Mg4MnPd5 (P4/mmm)
functional: r²SCAN
remark: not the ground state
net magnetic moment μ: 0.5 μ_B/atom

Sc$_2$Cr$_2$CSi$_2$ (C2/m), uniaxially strained by +1% along [001]
functional: SevenNet-l3i5 (machine-learned potential)
remark: doubtful: it relaxed to a cell whose proportions differ from the given one's by over 8%
energy difference ΔE with respect to the unstrained lattice: 0.471 meV/atom
σ$_{uniaxial}$ (tensile > 0): 1.090 GPa